formula, space group, functional, remark, formation energy referenced to the P4/mmm phases of Sr3Mg4La and Sr3Cd4La [meV/atom]
Sr3MgCd3La, I4/mmm, vdW-DF-cx, doubtful: it includes the strain energy of another functional's geometry, 2.777